| formula | space group | method | remark | result |
|---|---|---|---|---|
| trigonal SrTiP2O8 | P-3 | GGA-PBEsol | - | harmonic mean of the directional hole effective masses 1.898 m_e; G_Hill 32.30 GPa; Hill-averaged Young's modulus 78.09 GPa; elastic tensor component C11 85.22 GPa; elastic tensor component C12 2.19 GPa |
| tetragonal CdAc2O4 | I4/mmm | N12 | doubtful | CBM effective mass 0.55 m_e |
| monoclinic ScSb3Se4Te2 | Pm | rVV10 | - | formation energy per atom -0.5 eV/atom |
| tetragonal CuGa2AsS2 | I-4m2 | PBEsol+D3(BJ) | - | formation energy per atom -0.5 eV/atom |